First-principles data

Compound & Symmetry & System & Theory & E$_{vac}$ − E$_{VBM}$ [eV] & lab value \\
\hline
rhodium trifluoride & R$\bar{3}$c, #167 & (11$\bar{2}$0) surface plane, 7.3 Å film & BLYP & 6.63 & - \\
CuPt-ordered InAlP2 & R3m & (11-20) surface, 10.0 Å film & r²SCAN & 5.69 & - \\
ordered In$_{0.8}$Al$_{0.2}$Sb & Imm2, #44 & (100) surface plane, 4.6 Å film & PBE & 4.67 & - \\
lonsdaleite germanium & - & (11$\bar{2}$0) surface plane, 10.0 Å film, hydrogen-capped & PBE & 4.52 & - \\
zirconium dioxide & P4$_{2}$/nmc, #137 & (100) surface plane, 9.1 Å film & PBEsol & 5.12 & - \\
LiSbTe2 & P-421m & (100) surface, 11.0 Å film & PBEsol & 4.93 & - \\
BiSbS$_{3}$ & - & two-dimensional crystal & PBE & 5.95 & - \\
zinc-blende CdSe & F-43m & (110) surface, 4.3 Å film & RPBE & 5.56 & CdSe (phase not stated): ionisation energy 6.62 eV (single crystal, (110) face, 1x1 surface) \\